According to r2SCAN meta-GGA, NdNiSi2 [#63] has a volumetric mass density of 6.27 g cm⁻³, a ΔE vs. competing phases of -33 meV/atom and a DOS at EF of 0.42 per eV per atom.